Computed values

- HfMoSe4 in P-3m1, trigonal: rVV10 shear modulus (Hill average) 26.18 GPa, Young's modulus (Hill average) 64.28 GPa, elastic constant C11 108.8 GPa, elastic constant C12 19.07 GPa, elastic constant C13 17.63 GPa, elastic constant C33 50.48 GPa
- CoAgCu3 in R3m, rhombohedral: MACE-MPA-0 (machine-learned potential) shear modulus (Hill average) 44.07 GPa, Young's modulus (Hill average) 118.3 GPa, elastic constant C11 214.0 GPa, elastic constant C12 106.5 GPa, elastic constant C13 71.75 GPa, elastic constant C33 204.2 GPa